DFT results

When Se (grey (trigonal), P3121) at ambient pressure is measured, the band gap is 1.8 eV. At the DFT-PBEsol level, Se (Pm-3m, no. 221) (external pressure of 1.5 GPa) shows a calculated band gap of 0.0 eV. At the DFT-HSE06 level, TiPtRu2 (P21/m) shows a calculated band gap of 0.0 eV.